At the HSE06 level, Sr2PtCoSi2 (P-4m2) shows a mean density of states in a window of roughly ±0.2 eV centred on E_F of 0.262 states/eV per atom. According to evGW0@r²SCAN, ordered Sn1.5Si1.5N4 (C2) has a calculated band gap of 2.94 eV.